PBEsol run on palladium ruthenium germanide PdRuGe (P63/mmc) finished: E_form = -0.20 eV per atom
optB88-vdW run on scandium gallium nitride Sc5Ga3N8 (P4mm) (remark: doubtful: it includes the strain energy of another functional's geometry) finished: E_form = -1.38 eV per atom
SOGGA run on intermetallic Ni4Mg3In5 (P-43m) finished: E_form = -0.08 eV per atom
PBEsol run on platinum tin antimonide PtSnSb (Pmn21) finished: E_form = -0.47 eV per atom